Calculated properties

crystal, case, method, result
Si2Cl6 adsorbed on a silicon-terminated CoSi2(111) slab precovered with 2.7 cobalt atoms per nm², 1.12 nm² surface supercell, rev-vdW-DF2, minimum adsorbate–surface Cl–Co distance 2.33 angstrom; longest Cl-Si bond length in the adsorbate 2.10 angstrom; d_Si–Si of the adsorbed species 2.37 angstrom
SiClI adsorbed on CoSi(100) exposing both Co and Si atoms, -, rev-vdW-DF2, minimum adsorbate–surface Cl–Co distance 2.43 angstrom; minimum adsorbate–surface Si–Co distance 2.28 angstrom; shortest adsorbate-surface Si-Si bond length 2.54 angstrom; minimum adsorbate–surface I–Co distance 2.62 angstrom; minimum adsorbate–surface I–Si distance 2.92 angstrom; intra-adsorbate Cl–Si bond length 2.29 angstrom